DFT results

C<sub>2</sub>H<sub>6</sub>(a) → C<sub>2</sub>H<sub>5</sub>(a) + H(a) on the Ir(111) facet was studied in optB88-vdW//rev-vdW-DF2 (remark: not checked against measurements), where its ΔE<sub>r</sub> (each adsorbed species calculated separately) equals -0.11 eV.
The etch step *MoO + *F → MoOF(g) (the Mo is an adatom, and takes F from the terrace) on Mo(110) with 0.9 F per nm² on its terrace (1.12 nm² cell) was studied in rev-vdW-DF2//r2SCAN+rVV10 (remark: not checked against measurements; a higher saddle may lie on the way; the open-shell product is less sure), where its highest overall barrier between any state and a later state, with the desorption step counted equals 5.43 eV.
In-doped Si<sub>3</sub>Ge (P-4m2, 0.694% of Si sites substituted, 2.5×10²⁰ cm⁻³) (ordered alloy, periodic array of neutral dopants, site beside 2 Si and 2 Ge, at the undoped r2SCAN lattice, site symmetry mm2, no spin-orbit coupling) was studied in LAK on r2SCAN geometries (remark: the same calculation in HSE06 missed its lab check; another form is close in energy, and other methods may prefer it), where its calculated change in the gap between the host-like VBM and CBM on doping equals -0.098 eV.
Within DFT (LDA), Ga-Gd co-doped wurtzite AlN with 8.33% Ga and 8.33% Gd on the cation sites (fully relaxed, single Al<sub>40</sub>Ga<sub>4</sub>Gd<sub>4</sub>N<sub>48</sub> SQS) (remark: the same calculation in HSE06 missed its lab check; 4f levels left out) is found to have a calculated band gap (counting any defect levels) of 3.3 eV.